DFT results

At the LDA level, the (001) surface of SC16 GaAs (Pa-3) (10.4 Å film) shows an electron affinity of 4.5 eV. Measurements on GaAs (F-43m) find an electron affinity of 4.07 eV (300 K).